First-principles data

| compound | space group | theory | heat of formation [eV/atom] |
|---|---|---|---|
| LaAgAs2 | Pbcm, #57 | r2SCAN | -0.96 |
| PuHfO3 | Pnma, #62 | r²SCAN+U | -3.48 |
| Cs3TlPu2Cl9 | C2/m, #12 | r²SCAN+rVV10 | -2.23 |
| tribarium tungstate (Ba3WO6) | P-1, #2 | r2SCAN | -2.90 |
| Sc6MnIn2 | P-62m | r2SCAN | -0.31 |
| Cs5IO6 | C2/m, #12 | r2SCAN | -1.27 |
| Ni7ZnAs2 | I4/mmm | r2SCAN | -0.17 |
| Hf6Co5Rh | C2/m | r2SCAN | -0.41 |
| Yb2Ti(BO3)2 | C2/m | r²SCAN+U | -2.94 |
| Ti5Ge3C | P63/mcm, #193 | r2SCAN | -0.84 |
| MgCu2In | P63/mmc | r2SCAN | -0.10 |
| Tl3UPu3Te8 | R-3m, #166 | r²SCAN+rVV10 | -1.01 |
| Zn2V3O8 | R-3m, #166 | r²SCAN+U | -2.18 |
| CuNi5S8 | F-43m, #216 | r2SCAN | -0.45 |
| La2CuAu3Sn4 | P-4m2, #115 | r2SCAN | -0.62 |
| HoRhGe2 | Immm, #71 | r2SCAN | -0.89 |